Simulation summary

Compound, Space group, Case, Theory, Result
Sn5SSe3Te, R3m, -0.75% uniaxial strain along [0001], DFT (LDA), ΔE vs. the undeformed cell 0.200 meV atom⁻¹; σ_uniaxial (tensile > 0) -0.326 GPa
TiAg, "Pmma, orthorhombic", "(010) biaxial strain, ε = -1.2%", PET-OMat-S (machine-learned potential), ΔE vs. the undeformed cell 1.845 meV atom⁻¹; mean in-plane stress σ∥ (positive = tensile) -1.472 GPa
wurtzite zinc(II) sulfide, "P6₃mc, hexagonal", under uniaxial strain of -1.5% in the [11̄00] direction, DFT-r2SCAN, ΔE vs. the undeformed cell 1.281 meV atom⁻¹; σ_uniaxial (tensile > 0) -1.395 GPa
hexagonal LiO, P63/mmc, +0.8% biaxial strain in the (10-10) plane, DFT-PBEsol, ΔE vs. the undeformed cell 0.481 meV atom⁻¹; mean in-plane stress σ∥ (positive = tensile) 1.343 GPa
SrCoO₆Br, "P312, trigonal", under uniaxial strain of -1% in the [0001] direction, DFT-PBEsol, ΔE vs. the undeformed cell 0.487 meV atom⁻¹; σ_uniaxial (tensile > 0) -1.250 GPa
ZnAlAsS, "R3m, rhombohedral", "(0001) biaxial strain, ε = -2.4%", MS-B86bl, ΔE vs. the undeformed cell 12.43 meV atom⁻¹; mean in-plane stress σ∥ (positive = tensile) -4.052 GPa
ScInAl₂N₄, "R3m, rhombohedral", "(0001) biaxial strain, ε = +1%", DFT-r2SCAN, ΔE vs. the undeformed cell 3.284 meV atom⁻¹; mean in-plane stress σ∥ (positive = tensile) 5.396 GPa
rock-salt caesium fluoride, "Fm3̄m, cubic", under uniaxial strain of +0.8% in the [001] direction, PET-OMAD-S (machine-learned potential), ΔE vs. the undeformed cell 0.204 meV atom⁻¹; σ_uniaxial (tensile > 0) 0.307 GPa
GaAlB₂N₄, "Pm, monoclinic", "(010) biaxial strain, ε = +3%", DFT (LDA), ΔE vs. the undeformed cell 30.12 meV atom⁻¹; mean in-plane stress σ∥ (positive = tensile) 19.40 GPa
CrB-type niobium monoboride, -, shear strain of +3% between the [001] and [010] directions, PET-OMAD-S (machine-learned potential), ΔE vs. the undeformed cell 4.958 meV atom⁻¹; shear stress τ 4.688 GPa
Sc₂O₂Se, "P3̄m1, trigonal", under uniaxial strain of -1% in the [0001] direction, DFT-r2SCAN, ΔE vs. the undeformed cell 0.939 meV atom⁻¹; σ_uniaxial (tensile > 0) -1.959 GPa
MgCdSi2As4, I-4, -1.2% uniaxial strain along [110], DFT-PBEsol, ΔE vs. the undeformed cell 0.802 meV atom⁻¹; σ_uniaxial (tensile > 0) -0.917 GPa
caesium lead bromide, "I4/mcm, tetragonal", "(110) biaxial strain, ε = -0.8%", DFT (LDA), ΔE vs. the undeformed cell 0.847 meV atom⁻¹; mean in-plane stress σ∥ (positive = tensile) -0.463 GPa
GeBi₄Te₇, "P3̄m1, trigonal", "(0001) biaxial strain, ε = -1%", rVV10, ΔE vs. the undeformed cell 1.377 meV atom⁻¹; mean in-plane stress σ∥ (positive = tensile) -0.638 GPa
ZrSSe, P3m1, +1% biaxial strain in the (0001) plane, PET-MAD-S 1.6+D3(BJ) (machine-learned potential), ΔE vs. the undeformed cell 2.302 meV atom⁻¹; mean in-plane stress σ∥ (positive = tensile) 1.483 GPa
In₃AlAs₂Sb₂, "Cmm2, orthorhombic", under uniaxial strain of -0.5% in the [010] direction, DFT-r2SCAN, ΔE vs. the undeformed cell 0.179 meV atom⁻¹; σ_uniaxial (tensile > 0) -0.380 GPa
LiInSSe, I212121, -3% uniaxial strain along [100], DFT-PBEsol, ΔE vs. the undeformed cell 1.369 meV atom⁻¹; σ_uniaxial (tensile > 0) -0.581 GPa
aluminium tetraoxycarbide, "Cmc2₁, orthorhombic", "(001) biaxial strain, ε = +0.5%", DFT-r2SCAN, ΔE vs. the undeformed cell 0.496 meV atom⁻¹; mean in-plane stress σ∥ (positive = tensile) 1.282 GPa
rutile SnO2, P42/mnm, +1% biaxial strain in the (100) plane, DFT (LDA), ΔE vs. the undeformed cell 1.642 meV atom⁻¹; mean in-plane stress σ∥ (positive = tensile) 2.225 GPa
calcium metavanadate, "C2/m, monoclinic", "(001) biaxial strain, ε = -1.5%", PET-MAD-S 1.6 (machine-learned potential), ΔE vs. the undeformed cell 1.883 meV atom⁻¹; mean in-plane stress σ∥ (positive = tensile) -1.311 GPa
indium monophosphide, -, "(110) in-plane biaxial strain of -2.25%, no out-of-plane cell relaxation", TM, ΔE vs. the undeformed cell 14.08 meV atom⁻¹; mean in-plane stress σ∥ (positive = tensile) -4.042 GPa
Zr₂NbCo₂, "Immm, orthorhombic", "(001) in-plane biaxial strain of +3.6%, no out-of-plane cell relaxation", MACE-MPA-0 (machine-learned potential), ΔE vs. the undeformed cell 48.94 meV atom⁻¹; mean in-plane stress σ∥ (positive = tensile) 11.61 GPa
gamma-InSe, R3m, +2.25% shear strain between [1-100] and [11-20], vdW-DF2, ΔE vs. the undeformed cell 0.938 meV atom⁻¹; shear stress τ 0.392 GPa
In₂Al₂P₃As, "P4̄m2, tetragonal", under uniaxial strain of -1.5% in the [110] direction, GFN1-xTB (tight binding), ΔE vs. the undeformed cell 0.860 meV atom⁻¹; σ_uniaxial (tensile > 0) -0.761 GPa